A Cl atom (in Cl2Ti; bonded to Ti; accepting an H bond from O; one of 2 alike) of the adsorbed product of the step O-H* + O-TiCl3* → (O)2TiCl2* + HCl (earlier: TiCl4 binds at O-H and loses Cl as HCl) on hydroxylated (0001) surface of α-Al2O3 with a bridging OH density of 15.3 nm⁻² (coverage 0.73 per nm²) was studied in r2SCAN on r2SCAN+rVV10 geometries (remark: the product may have lower forms), where its Bader charge on Cl in the ground state equals -0.68 e, its Bader charge of Cl with the core hole (hole charge included) equals 0.05 e, its number of electrons gained by the adsorbate on core-hole formation from Bader analysis, which overestimates the charge transfer equals 0.27 and its spread of the Cl 2p3/2 initial-state shifts across like atoms (highest minus lowest) equals 0.22 eV. Within r2SCAN on r2SCAN+rVV10 geometries, a Cl atom (bonded to W) of intact adsorbed WCl5 on clean (111) surface of aluminum (coverage 0.91 per nm²) (remark: may be in another magnetic state; a charge-transfer final state, so the main line may lie higher) is found to have a Bader charge of Cl with the core hole (hole charge included) of 0.02 e and a number of electrons gained by the adsorbate on core-hole formation from Bader analysis, which overestimates the charge transfer of 0.91.